DFT results

Crystal & System & Functional & Remark & Result \\
\hline
interstitial Ti in amorphous Cu50Ta50 & relaxed from the largest voids, mean over sites & PBEsol on r²SCAN geometries & not checked against measurements; a learned potential made the glass; some hops end in hardly any well & solution energy at the transition state of the lowest-barrier hop (bulk Ti reference) 1.76 eV \\
an extra Ir atom in amorphous Cu50Zr50 & relaxed from the largest voids, mean over sites & RPBE on r²SCAN geometries & not checked against measurements; a learned potential made the glass; some hops end in hardly any well; other atoms move most in some hops & solution energy at the transition state of the lowest-barrier hop (bulk Ir reference) -0.72 eV \\
interstitial Al in amorphous Pd80Si20 & relaxed from the largest voids, mean over sites & PBEsol on r²SCAN geometries & not checked against measurements; a learned potential made the glass; other atoms move most in some hops & solution energy at the transition state of the lowest-barrier hop (bulk Al reference) -0.81 eV \\
an extra Rh atom in amorphous Ru80P20 & relaxed from the largest voids, mean over sites & RPBE on r²SCAN geometries & not checked against measurements; a learned potential made the glass; some hops don't start from their lowest state; other atoms move most in some hops; some hops end in hardly any well & solution energy at the transition state of the lowest-barrier hop (bulk Rh reference) 1.42 eV \\
interstitial Rh in amorphous Ru50Ta50 & relaxed from the largest voids, mean over sites & r2SCAN meta-GGA & not checked against measurements; a learned potential made the glass; other atoms move most in some hops & solution energy at the transition state of the lowest-barrier hop (bulk Rh reference) 0.84 eV \\
an extra Nb atom in amorphous Ru50Ta50 & relaxed from the largest voids, mean over sites & RPBE on r²SCAN geometries & not checked against measurements; a learned potential made the glass; other atoms move most in some hops & solution energy at the transition state of the lowest-barrier hop (bulk Nb reference) 2.01 eV \\
interstitial Ir in amorphous Pd80Si20 & relaxed from the largest voids, mean over sites & RPBE on r²SCAN geometries & not checked against measurements; a learned potential made the glass; some hops end in hardly any well & solution energy at the transition state of the lowest-barrier hop (bulk Ir reference) 1.95 eV \\
an extra Ni atom in amorphous Ni60Nb40 & relaxed from the largest voids, mean over sites & RPBE on r²SCAN geometries & not checked against measurements; a learned potential made the glass; other atoms move most in some hops & solution energy at the transition state of the lowest-barrier hop (bulk Ni reference) 1.31 eV \\
interstitial Pt in amorphous Pd78Cu6Si16 & relaxed from the largest voids, mean over sites & PBEsol on r²SCAN geometries & not checked against measurements; a learned potential made the glass; other atoms move most in some hops & solution energy at the transition state of the lowest-barrier hop (bulk Pt reference) 1.12 eV \\
an extra Cu atom in amorphous Ru50Ti50 & relaxed from the largest voids, mean over sites & r2SCAN meta-GGA & not checked against measurements; a learned potential made the glass; some hops don't start from their lowest state; the glass settled further at some sites & solution energy at the transition state of the lowest-barrier hop (bulk Cu reference) 1.26 eV \\
interstitial Ag in amorphous Cu50Zr50 & relaxed from the largest voids, mean over sites & PBEsol on r²SCAN geometries & not checked against measurements; a learned potential made the glass; other atoms move most in some hops & solution energy at the transition state of the lowest-barrier hop (bulk Ag reference) 1.45 eV \\
an extra Rh atom in amorphous Ni60Nb40 & relaxed from the largest voids, mean over sites & RPBE on r²SCAN geometries & not checked against measurements; a learned potential made the glass; other atoms move most in some hops & solution energy at the transition state of the lowest-barrier hop (bulk Rh reference) 0.94 eV \\
interstitial Ru in amorphous Cu50Ta50 & relaxed from the largest voids, mean over sites & RPBE on r²SCAN geometries & not checked against measurements; a learned potential made the glass; other atoms move most in some hops & solution energy at the transition state of the lowest-barrier hop (bulk Ru reference) 1.04 eV \\
an extra Li atom in amorphous Ru50Ta50 & relaxed from the largest voids, mean over sites & r2SCAN meta-GGA & not checked against measurements; a learned potential made the glass; some hops end in hardly any well & solution energy at the transition state of the lowest-barrier hop (bulk Li reference) 1.80 eV \\